DFT (LDA) gives Sc$_2$Ge$_2$SeS$_4$ in P3m1 a volume of 19.8 Å^3/atom.